Within r2SCAN+rVV10, the reaction SiH3* → SiH2* + H* (further dissociation; following SiH3(NiPr2) → SiH3* + NiPr2*; the grafted Si is bonded to no atom of the surface) on TiN(100) surface, no adsorbates or surface termination groups (surface supercell of 1.16 nm²) is found to have a Si-H distance at the transition state (a bond that the reaction breaks) of 3.51 Å and a lower bound on the transition state's imaginary frequency of 345 cm-1. Within r2SCAN+rVV10, the reaction SiH3* → SiH2* + H* (further dissociation; following SiH4 → SiH3* + H*; the grafted Si is bonded to three Ta of the surface) on bare Ta(110) (1.23 nm² cell) is found to have a Si-H distance at the transition state (a bond that the reaction breaks) of 1.69 Å and a lower bound on the transition state's imaginary frequency of 358 cm-1.